HfZrCB [#123] by LDA → lowest optical-branch frequency at the BZ center (negative for an imaginary mode) 173.1 cm^-1
MgAg₂SiS₄ [#121], at 1 GPa by r2SCAN → lowest optical-branch frequency at the BZ center (negative for an imaginary mode) 49.12 cm^-1, average high-frequency dielectric constant 5.308, static refractive index n(0) averaged over directions 2.304, optical anisotropy Δn (n_e − n_o) 0.147
ZnAlAsS [#160], on the lattice of ZnAlPS by CAM-B3LYP → calculated VBM–CBM gap 5.19 eV
IrRhZnAl [#216] by PBEsol → lowest optical-branch frequency at the BZ center (negative for an imaginary mode) 176.1 cm^-1, EPC constant λ 0.110, electronic MFP λ_e (T = 300 K) 38.19 nm